VCr<sub>3</sub>Pd<sub>12</sub> (space group P4/mmm, tetragonal) by r2SCAN (remark: metallic, and in good metals electrons carry most of the heat) -> K/G 2.71, compressional wave velocity 4.94 km s⁻¹, transverse acoustic velocity 2.46 km s⁻¹, average elastic wave velocity v<sub>m</sub> 2.76 km s⁻¹, Debye temperature T<sub>D</sub> 335 K, theoretical minimum κ<sub>L</sub> 0.91 W m⁻¹ K⁻¹
HoHg (space group Pm-3m, cubic) by r2SCAN (remark: metallic, and in good metals electrons carry most of the heat) -> K/G 2.52, compressional wave velocity 3.10 km s⁻¹, transverse acoustic velocity 1.58 km s⁻¹, average elastic wave velocity v<sub>m</sub> 1.77 km s⁻¹, Debye temperature T<sub>D</sub> 181 K, theoretical minimum κ<sub>L</sub> 0.41 W m⁻¹ K⁻¹